Calculated properties

PBEsol run on Si: silicon with 2 Pt and 2 H added, structure b450d7 finished: energy from the start = -1.06 eV